DFT results

2H-tungsten diselenide, Ta_W-O_Se associate, 2H structure with measured lattice constants, Cs-symmetric defect in charge state -1 / RPBE / average O–W bond length over 2 bonds to the defect O: 2.087 angstrom